antifluorite Li₂S (Fm-3m, #225), (110) surface, 10.1 Å slab
functional: LDA (VWN)
calculated band gap E_g: 3.30 eV

Te1 Zn1 (F-43m, #216)
functional: SCAN
calculated band gap E_g: 1.67 eV
lab value: band gap = 2.28 eV (298 K)

SnGeO4, (001) film, about 8 Å thick ({101} on the underlying tetragonal axes), with Se for the outermost O
functional: HSE06 hybrid DFT
calculated band gap E_g: 0.76 eV

C2 Li1 Mg1 Na1 O6 (R3, #146)
functional: HSE06@PBE
calculated band gap E_g: 6.31 eV